With PBEsol, we obtain for RuNiAl2 (space group P4/mmm) (-1% biaxial strain in the (110) plane) a computed VBM–CBM gap of 0.00 eV. With LAK, we obtain for Pb2TeO5 (space group C2/c) a computed VBM–CBM gap of 2.82 eV. Calculations on Al2BN3 (space group P3m1) with r2SCAN yield a computed VBM–CBM gap of 5.00 eV. Calculations on Ga1 N5 Sc3 Y1 (space group I4mm, tetragonal) with B3LYP yield a computed VBM–CBM gap of 1.62 eV. With PBEsol, we obtain for B4 Sc1 Ta1 (space group Pmmm, orthorhombic) (-0.5% (001) biaxial strain) a computed VBM–CBM gap of 0.00 eV. Calculations on B2 In1 N3 (space group Fmm2, orthorhombic) with r²SCAN+rVV10 yield a computed VBM–CBM gap of 2.49 eV. With r2SCAN, we obtain for Ge2 O8 Si1 Sn1 (space group Pmmn, orthorhombic) a computed VBM–CBM gap of 2.57 eV. Calculations on paraelectric CsH2PO4 with HSE06@PBE yield a computed VBM–CBM gap of 7.19 eV. Calculations on Nb1 Si8 Ti2 Zr1 (space group Pm, monoclinic) (uniaxially strained by +1% along [100]) with PBE yield a computed VBM–CBM gap of 0.00 eV. With PBE0@PBE, we obtain for Al3 In1 N4 (space group P3m1, trigonal) a computed VBM–CBM gap of 3.00 eV. Calculations on Br1 Ga1 S1 (space group Pmmn, orthorhombic) with HSE06 yield a computed VBM–CBM gap of 2.37 eV. With HSE06@PBE, we obtain for Mo1 Se3 Te1 W1 (space group P1, triclinic) (uniaxially strained by +1% along [001]) a computed VBM–CBM gap of 1.23 eV. Calculations on As2 Cd1 (space group I4122, tetragonal) with HSE06@PBE yield a computed VBM–CBM gap of 0.80 eV. In experiments on it, the band gap is 1.0 eV (298 K). With GW (G0W0@PBE), we obtain for Mg2C (space group Fm-3m) (-2.4% uniaxial strain along [001]) a computed VBM–CBM gap of 1.14 eV. With WC, we obtain for Co1 Fe1 Ir1 Si1 (space group F-43m, cubic) a computed VBM–CBM gap of 0.00 eV. With r2SCAN, we obtain for Hf1 Pd1 Se4 (space group P2/m, monoclinic) a computed VBM–CBM gap of 0.00 eV. Calculations on Ge1 Si3 Ti4 (space group P2/m, monoclinic) (P = 15 GPa) with LDA yield a computed VBM–CBM gap of 0.00 eV. With PBE, we obtain for Ge1 Si14 Sn1 (space group P-42m, tetragonal) a computed VBM–CBM gap of 0.33 eV. With LDA, we obtain for Cd3 Hg3 Sb4 (space group P-42m, tetragonal) (P = 6 GPa) a computed VBM–CBM gap of 0.00 eV. With PBE+D3(BJ), we obtain for Nb1 Re1 S8 Ti1 W1 (space group Pmm2, orthorhombic) a computed VBM–CBM gap of 0.00 eV. With PBEsol, we obtain for C1 O8 Si3 (space group P1, triclinic) a computed VBM–CBM gap of 5.80 eV. With r2SCAN, we obtain for BaPbSn2O6 (space group P4/mmm) a computed VBM–CBM gap of 1.31 eV. Calculations on rutile HfO2 with HSE06 yield a computed VBM–CBM gap of 5.67 eV. In experiments on HfO2 (phase not stated), the band gap is 5.65 eV (300 K). With revPBE, we obtain for La2 Lu1 O6 Y1 (space group Pm, monoclinic) a computed VBM–CBM gap of 4.10 eV.